| formula | system | theory | result |
|---|---|---|---|
| SiH3CH3 on Si-terminated Mo3Si(110) with 8.9 preadsorbed Si atoms per nm² | surface cell area 1.35 nm² | rev-vdW-DF2 | C-H bond length of the adsorbed species 1.10 angstrom; C-Si bond length of the adsorbed species 1.88 angstrom; d_max(Si-H) within the adsorbate 1.50 angstrom |
| Ru(C2H5)Cl3 on Al/Ru-terminated RuAl(110) | - | rev-vdW-DF2 | C-H bond length of the adsorbed species 1.23 angstrom; length of the C–C bond in the adsorbed state 1.52 angstrom; d_max(Ru-Cl) within the adsorbate 2.48 angstrom |